DFT results

Task: estimate the hybrid DFT (HSE06) result for an Al atom (bonded to 4 O at 1.78 to 1.86 Å and 1 Cl at 2.49 Å; bonded to the added Cl; at the interface) at an O vacancy with added 2 Cl (charge +2; 1.2 Å into the amorphous InGaZnO4 from the interface) in a stack of all-amorphous Al$_2$O$_3$-on-InGaZnO$_4$ stack (remark: one small model of the interface; includes a wider rearrangement of the stack).
Answer: ground-state Al partial charge from intrinsic atomic orbitals 1.25 e